{"compound": "α-cristobalite SiO2(101) with 4.9 single silanols per nm²", "system": "band of the Mo-C stretch of C bonded to Mo and O (one mode per cell) at the reacting site after the step Mo(CO)6 → Mo(CO)5* + CO, 1.6 nm² cell", "method": "r2SCAN+rVV10", "remark": "the product may have lower forms", "mean internuclear distance r of the bonds taking part in the stretch [Å]": 1.965, "longitudinal Cartesian force constant between the bonded atoms [eV/Å²]": 12.9}